DFT-PBEsol run on Cu3AsS4 in P-43m, Si substituting for S, 1 in 16 finished: substitution energy = 1.5 eV
DFT-HSE06 run on tetragonal Mg₆IrZn in I4/mmm, Cd_Zn defect, 1-in-9 replacement finished: density of states within about 0.4 eV of the Fermi level = 0.256 states/eV per atom
r²SCAN+D3(BJ) run on tetragonal ScRu₄Sn₆ in I4̄2m finished: volume = 20 Å³/atom
SG4 run on monoclinic Pd₈AuIn₂ in C2/m, (001) facet, 12.1 Å thick layer finished: density of states within about 0.2 eV of the Fermi level = 0.679 states/eV per atom
DFT-PBEsol run on orthorhombic MnFeB₂ in Pmc2₁ finished: density = 6.934 g/cm³, mean distance to the nearest neighbour = 1.961 Å, mean distance from Mn to its 7 nearest neighbours = 2.140 Å, mean distance from Fe to its 7 nearest neighbours = 2.140 Å
PBEsol+DMFT run on tetragonal IrPdNi₂Si₂ in P4mm finished: largest lasting moment of a d shell in the paramagnet = 0.049 μB, largest instantaneous moment of a d shell = 0.958 μB
optB88-vdW run on hexagonal Ti₃Ir₂Ge₃ in P6̄2m, (101̄0) facet, 18.3 Å thick layer finished: work function = 4.9 eV
HISS run on rhombohedral TiMoC in R3m finished: density of states within about 0.2 eV of the Fermi level = 0.464 states/eV per atom, mean Fermi velocity = 2.889 10⁵ m/s
DFT-r2SCAN run on orthorhombic PdSi finished: density of states within about 0.2 eV of the Fermi level = 0.230 states/eV per atom
r²SCAN+rVV10 run on Pb₂SnS₃, slab model of the (100) surface, thickness ≈ 8 Å, indexed as {110} in the underlying cubic cell, Zn substituted for the outermost Pb finished: ionization potential = 5.1 eV
mBEEF run on La6Sn2NO in Fm-3m, C substituting for N, 1 in 4 finished: density of states within about 0.4 eV of the Fermi level = 0.744 states/eV per atom
DFT-HSE06 run on HfZrAg in P4/mmm, (110) surface, 6.8 Å film finished: density of states within about 0.2 eV of the Fermi level = 1.074 states/eV per atom
HSEsol run on Fe3Pd13 in Amm2, Ag substituting for Pd (site 3 of 7), 1 in 26 finished: density of states within about 0.4 eV of the Fermi level = 0.425 states/eV per atom, spin polarisation near the Fermi level = -47.82 %, largest spin moment on one atom = 3.823 μB
PBEsol+SOC run on hexagonal CsMnBr₃ in P6₃/mmc, (101̄0) facet, 6.5 Å thick layer (remark: not the ground state) finished: magnetic moment = 1.0 μB/atom
PET-OMat-S (machine-learned potential) run on orthorhombic CuAgP₂Se₂ in Pmc2₁ finished: bulk modulus = 57 GPa
DFT-HSE06 run on triclinic Pt₃SSe₃Te₂ in P1 finished: density of states within about 0.4 eV of the Fermi level = 0.221 states/eV per atom
DFT-HSE06 run on alamosite (PbSiO₃), neutral V_Pb defect (site 3 of 3), 60-atom supercell, referenced to the pure elements (remark: doubtful: it includes the strain energy of another functional's geometry) finished: formation energy = 5.1 eV
r²SCAN+D4+SOC run on SrAgP in P63/mmc, (11-20) surface, 6.5 Å film (remark: doubtful: it includes the strain energy of another functional's geometry) finished: surface energy = 1.1 J/m2
HISS+SOC run on hexagonal BaPdP in P6₃/mmc, (112̄0) facet, 6.2 Å thick layer finished: theoretical band gap = 0.0 eV
DFT-PBEsol run on SnSi7Ge8 in P3m1 finished: formation energy = 0.0 eV/atom
DFT-PBEsol run on orthorhombic NbV₂W₃Mo₆ in Cmmm, (010) facet, 4.7 Å thick layer finished: work function = 4.1 eV
PBEsol+DMFT run on cubic NiSbTe in P2₁3, (001) facet, 9.4 Å thick layer finished: largest lasting moment of a d shell in the paramagnet = 0.111 μB, largest instantaneous moment of a d shell = 0.999 μB, mass enhancement of the quasiparticles = 1.209
optB88-vdW run on rhombohedral Sr₃V₂O₈ in R3̄m (remark: doubtful: it includes the strain energy of another functional's geometry) finished: formation energy = -3.3 eV/atom
optPBE-vdW run on cubic CaMgAgGa in F4̄3m, Li_Ag defect, 1-in-8 replacement (remark: doubtful: it includes the strain energy of another functional's geometry) finished: substitution energy = 0.2 eV